{"formula": "HfZrTi2V2Ru2", "sg": "P-4m2", "xc": "r2SCAN meta-GGA", "remark": "not the ground state; doubtful", "shear modulus (VRH average) [GPa]": 73.93, "VRH Young's modulus [GPa]": 191.5, "elastic stiffness coefficient c11 [GPa]": 250.1, "elastic stiffness coefficient c12 [GPa]": 120.0, "elastic stiffness coefficient c13 [GPa]": 97.31, "elastic stiffness coefficient c33 [GPa]": 274.4}
{"formula": "Ta5Ni", "sg": "C2/m", "xc": "PET-OMat-S (machine-learned potential)", "shear modulus (VRH average) [GPa]": 56.54, "VRH Young's modulus [GPa]": 154.8, "ΔE (vs. P4/mmm phase) [meV atom⁻¹]": -2.25, "Poisson's ratio (Hill)": 0.369, "isotropic aggregate V_P [km s⁻¹]": 4.183, "polycrystalline transverse sound velocity [km s⁻¹]": 1.905}